| Crystal | Space group | Case | Functional | Zero-frequency IPA refractive index n(0) including spin–orbit interaction | Static birefringence Δn (IPA, with SOC) |
|---|---|---|---|---|---|
| chalcopyrite cadmium silicon diarsenide | - | gap: HSE06, wavelength: 589, thickness: 500 | r²SCAN with spin-orbit coupling, by independent particles and with the shift to HSE06's gap, at long wavelengths | 3.27 | 0.028 |
| Cs2Mg2Te3 | C2/m | gap: HSE06, wavelength: 589, thickness: 500 | r²SCAN with spin-orbit coupling, by independent particles and with the shift to HSE06's gap, at long wavelengths | 2.15 | 0.014 |